We ran r2SCAN on r2SCAN+rVV10 geometries on the adsorbed product of the step O-AlMe(OiPr)* + H2O → O-Al(OH)(OiPr)* + CH4 (earlier: AlMe2(OiPr) monomer binds at O-H and loses Me as CH4) on hydroxylated m-HfO₂(1̄11) with terminal and bridging OH coverages of 2.3 and 2.3 nm⁻² (surface coverage 0.76 nm⁻²) (remark: the product may have lower forms) and found that its shift of the vacuum level by the adsorbate (relative to the adsorbate-free surface) is -0.30 eV.